Calculated properties

PBEsol ΔSCF on r2SCAN+rVV10 geometries gives an O atom (bonded to C; O-C 1.15 Å) of intact adsorbed Cr(CO)6 on hydroxyl-covered monoclinic HfO₂(1̄11) with OH densities of 2.3 nm⁻² (terminal) and 2.3 nm⁻² (bridging) (coverage 0.76 per nm²) (remark: its lab check passed, but had no case like this; a bond of the surface opens) an O 1s core-level binding energy (CLBE, from the surface's pre-adsorption vacuum level, aligned to one measured peak) of 537.99 eV and an O 1s BE shift from the substrate signal of 2.64 eV.